Computed values

We ran HSE06 on r2SCAN geometries on an In atom (neighbours O at 2.06, 2.11, 2.16, 2.19 and 2.23 Å; nearest metal In at 3.22 Å; 4.35 Å from the defect) at an O vacancy (charge +1; the missing O was bonded to 3 In and 1 Ga; nearest metals In at 2.1 Å, In at 2.3 Å, Ga at 2.7 Å, In at 2.8 Å and In at 3.6 Å) in non-crystalline InGaZnO4 formed by cooling at 270 kelvin per picosecond (remark: a learned potential made the glass; it may ionize in a larger cell; this form is never the stable one in HSE06) and found that its integrated s spin density within the atom's PAW sphere is 0.005 electrons, its np↑ − np↓ within the atomic PAW sphere is 0.001 electrons and its nd↑ − nd↓ in the atom's PAW sphere is 0.001 electrons.